We ran DFT-r2SCAN on tetragonal Al2RuNiMn2Ti2 [P-4m2] and found that its D(E) averaged from about 0.4 eV below to about 0.4 eV above E_F is 0.521 states/eV per atom, its spin polarization around the Fermi energy is -28.65 % and its highest spin moment of any atom is 3.579 μ_B.
We ran DFT-PBEsol on orthorhombic Ru4Ti5MgZr2 [Imma] (dopants on mutually distant sites) and found that its D(E) averaged from about 0.4 eV below to about 0.4 eV above E_F is 0.742 states/eV per atom and its pair interaction energy E_int (negative values indicate attraction) is 0.072 eV.
We ran DFT-r2SCAN on an As-for-Sn substitution (AsSn) (site 2 of 2) in tetragonal Sn3Pd12Nb [P4/mmm] (1 out of 6) and found that its D(E) averaged from about 0.4 eV below to about 0.4 eV above E_F is 0.387 states/eV per atom.
We ran DFT-r2SCAN on hexagonal americium trichloride [P63/m] (remark: doubtful: the cells may be in different spin or electronic states, so their differences needn't come from the stated change) and found that its D(E) averaged from about 0.4 eV below to about 0.4 eV above E_F is 1.000 states/eV per atom.
When a F-for-N substitution (FN) (site 2 of 2) in hexagonal AuZr4N3 [P63/mmc] (1 out of 18) is calculated with DFT-PBEsol, the D(E) averaged from about 0.4 eV below to about 0.4 eV above E_F is 0.428 states/eV per atom.
We ran DFT-r2SCAN on a Zn-for-Al substitution (ZnAl) in tetragonal AlIn2Zr [I4/mmm] (1 out of 9) and found that its D(E) averaged from about 0.4 eV below to about 0.4 eV above E_F is 0.357 states/eV per atom.
When an As-for-vanadium substitution (As_{V}) in L12 Pt3V (with 12.5% arsenic) is calculated with DFT-r2SCAN, the D(E) averaged from about 0.4 eV below to about 0.4 eV above E_F is 0.892 states/eV per atom, the spin polarization around the Fermi energy is 51.34 %, the net spin magnetization integrated over the cell is 10.21 μ_B and the highest spin moment of any atom is 1.795 μ_B.
When WHfSiGe3 [C2] is calculated with DFT (LDA), the D(E) averaged from about 0.4 eV below to about 0.4 eV above E_F is 0.302 states/eV per atom.